Calculated properties

Compound, System, Functional, Remark, log10 of the unblocked reaction probability per gas-surface encounter at 300 °C (no blocking by the layer)
the reaction CH3CH(CH3)OH* → CH3CH(CH2)OH* + H* on Ru(0001) precovered with 11.8 F per nm², 1.02 nm² cell, harmonic transition-state theory on rev-vdW-DF2, "this method missed its lab check on clean surfaces' barriers; the barrier may be too high, as the path starts above the reactants' lowest state; any barrier to entering the layer is left out; may be too fast, as any rise to the separated fragments isn't counted", -4.0
"*CH3CH2I → *CH3CHI + *H on CH2CHCHCH2*-precovered Mo(110), 1.8 CH2CHCHCH2* nm⁻²", cell cross-section 1.12 nm^2, harmonic transition-state theory on rev-vdW-DF2, "this method missed its lab check on clean surfaces' barriers; the layer has a lower arrangement that the search missed; any barrier to entering the layer is left out; only an estimate, as no saddle converged; may be too fast, as any rise to the separated fragments isn't counted; a reactant or product has no intact minimum; further bonds break past the saddle", 0.0
the reaction Ir(C2H4)2(Cp)* → Ir(cyclo[CCHCHCHCH])(C2H4)2* + H* on Ir(211) precovered with 7.7 CO per nm², 1.82 nm² cell, harmonic transition-state theory on RPBE//rev-vdW-DF2, "the barrier may be far too high, as the top wasn't joined to the reactant; any barrier to entering the layer is left out; no saddle, as the path falls straight to the products; may be too fast, as any rise to the separated fragments isn't counted", -39.0
CH3CH(CH3)OH* → CH3C(CH3)OH* + H* on Rh(111) precovered with 9.9 F/nm², cell cross-section 1.01 nm^2, harmonic transition-state theory on rev-vdW-DF2, "this method missed its lab check on clean surfaces' barriers; the barrier may be too high, as the path starts above the reactants' lowest state; any barrier to entering the layer is left out; only an estimate, as no saddle converged; may be too fast, as any rise to the separated fragments isn't counted", -0.4
the reaction Ni(CH2CHCH2)(Cp)* → Ni(CH2CHCH2)* + (Cp)* on Al/Ni-terminated NiAl(110) precovered with 4.3 C2H5 per nm², 0.94 nm² cell, harmonic transition-state theory on RPBE//rev-vdW-DF2, "the layer rearranges into a higher form than its reference, and a lower one may exist; a lower path, on which other bonds change too, may exist; a lower path may have been missed; only an estimate, as no saddle converged; may be too fast, as any rise to the separated fragments isn't counted", -46.9
the reaction TaF5* → TaF4* + F* on Si-terminated TaSi2(10-12) precovered with 15.7 F per nm², 1.53 nm² cell, harmonic transition-state theory on optB88-vdW//rev-vdW-DF2, "the same calculation in rev-vdW-DF2 missed its lab check on clean surfaces' barriers; the layer has a lower arrangement that the search missed; the surface itself rearranges; counts from the reactant's rearranged layer; the search may have missed a lower arrangement of the layer; may include a further rebuilding of the surface; any barrier to entering the layer is left out; may be too fast, as any rise to the separated fragments isn't counted", -2.3
reaction SiH3CH3* → CH3* + SiH3* on Si-terminated CoSi2(111) precovered with 2.7 Me-amd per nm², "1.49 nm² cell, Me-amd: N,N'-dimethylacetamidinate", harmonic transition-state theory on rev-vdW-DF2, "this method missed its lab check on clean surfaces' barriers; the layer has a lower arrangement that the search missed; counts from the reactant's rearranged layer; the top may be too high, as its layer is in a higher form than the reactant's; the barrier may be too low, as DFT didn't follow the whole path", -16.0
the reaction SiHCl3* → SiCl3* + H* on Si-terminated C54-TiSi2(111) precovered with 10.3 Cl per nm², 1.36 nm² cell, harmonic transition-state theory on optB88-vdW//rev-vdW-DF2, "the same calculation in rev-vdW-DF2 missed its lab check on clean surfaces' barriers; the layer has a lower arrangement that the search missed; the barrier may be too high, as the path starts above the reactants' lowest state; the surface itself rearranges; counts from the reactant's rearranged layer; the top may be too high, as its layer is in a higher form than the reactant's; may include a further rebuilding of the surface; a lower path, on which other bonds change too, may exist; may be too fast, as any rise to the separated fragments isn't counted", -12.3